Simulation summary

With DLPNO-CCSD(T)/CBS//B3LYP-D4 plus ωB97M-V/SMD solvation with no outer waters, we obtain for the complexation reaction [MoO2(C2H3O2)(OH)(H2O)2] + C2H4O2 ⇌ [MoO2(C2H3O2)(C2H4O2)(OH)(H2O)] + H2O in aqueous medium (ligand, in any protonation state: acetate) (remark: not checked against measurements, and ωB97M-V/SMD's mean absolute error on binding constants is 8.1 log units) a log K at 25 °C of -0.4.
Calculations on Zn_Si in beta-silicon nitride (charge state -2) with r2SCAN meta-GGA (remark: such values missed their lab check) yield a mean initial-state N 1s binding energy shift of 4 atoms at 1.9 Å from the defect centre, relative to the pristine crystal of -2.36 eV, an initial-state chemical shift of the nitrogen 1s binding energy for one atom 3.1 Å from the centre of the defect, referenced to the perfect lattice of -0.96 eV, an initial-state chemical shift of the nitrogen 1s binding energy for one atom 3.3 Å from the centre of the defect, referenced to the perfect lattice of -0.97 eV and an initial-state chemical shift of the nitrogen 1s binding energy for one atom 3.4 Å from the centre of the defect, referenced to the perfect lattice of -0.91 eV.
With RPBE on rescaled r2SCAN geometries, we obtain for the H_i–P_Cu defect pair in Cu (copper) in Fm-3m (108-site supercell, pair distance 2.39 Å, no shared host neighbors, H coordinated to 5 Cu) (remark: not checked against measurements) a pair binding energy (positive when binding is favorable) of -0.196 eV.
Calculations on an O atom (bonded to 2 In, 1 Ga and 1 Zn; 3.16 Å from the defect) at an O vacancy (charge 0; the missing O was bonded to 3 In; nearest metals In at 1.5 Å, In at 2.1 Å, In at 2.5 Å, Zn at 2.8 Å and Zn at 3.3 Å) in amorphous multicomponent oxide with In, Ga and Zn cations in a mole ratio of 4:2:3 with LAK on r2SCAN geometries (remark: such values missed their lab check; a learned potential made the glass) yield a ¹⁷O quadrupolar coupling constant C_Q of 2.55 MHz.
With DD-RSH-CAM, we obtain for Al_i in orthorhombic tantalum(V) nitride (remark: a further charge may be stable; a lower state may be missing; this method missed its lab check) a most positive stable charge state of 3 e and a lowest stable charge state of 0.00 e.
With r2SCAN + one-dimensional multiphonon theory with HSE06 coupling, we obtain for Ti on Hf's site in monoclinic HfO2 in P21/c (net spin 1 μB at charge -1 and 2 μB at charge -2) (remark: such values missed their lab check badly, and real capture can be far faster) a direct multiphonon electron capture cross-section at 300 K, charge state -1 of 4.6e-18 cm².
Calculations on Te-doped anatase TiO2 (1 Te replacing Ti per 8 f.u.) (vanishing stress tensor) with DFT-LDA (remark: the same calculation in r2SCAN+rVV10 missed its lab check; these methods wrongly put other TiO2 phases below rutile) yield a total energy with respect to the rutile phase of 13.0 meV per formula unit.
With r2SCAN on HSE06 geometries, we obtain for a Sn_Si-C_O pair in low quartz (silica) (charge +1, spin 1/2, about C1 symmetry, nucleus: O with 1 C at 1.42 Å, 1 Si at 1.70 Å and 1 Sn at 2.30 Å, part of the defect, 1.42 Å from the atom with the most spin) (remark: this charge is never the stable one) a ¹⁷O NQCC of -8.58 MHz and a net spin within the atom's Voronoi cell of 0.054 electrons.